Simulation summary

As1 Au1 Ba2 (Fm-3m) by SCAN+rVV10 -> mean atomic volume 31 Å^3/atom
Be2 Cu1 In1 Te4 (I-42m) by PBEsol -> θD from elastic constants 248.5 K